Crystal & Case & Functional & Remark & BE(O 1s) relative to E$_{vac}$ of the surface prior to adsorption (single-line experimental calibration) [eV] & O 1s binding energy shift relative to the substrate peak [eV] \\
\hline
(001)-oriented monoclinic HfO$_2$ after surface hydroxylation (7.6 × 10¹⁴ OH/cm² in bridging sites) & surface O atom (bonded to 2 Hf, and to Al of the adsorbate; 0.6 Å below the adsorbate-free surface's top heavy atom) beside the adsorbed product of the step O-H* + AlCl3 → O-AlCl2* + HCl, coverage 0.95 × 10¹⁴ cm⁻² & HSE06 ΔSCF on r2SCAN+rVV10 geometries & its lab check passed, but had no case like this; the product may have lower forms & 535.30 & -0.01 \\